Calculated properties

Formula, Symmetry, Theory, Hill shear modulus [GPa], VRH-averaged elastic modulus E [GPa], C11 [GPa], C12 [GPa], C13 [GPa], C33 [GPa]
tetragonal Ta₂Si₃C₄Ge, I-4m2, MACE-MPA-0 (machine-learned potential), 35.31, 96.84, 192.4, 61.89, 105.8, 211.3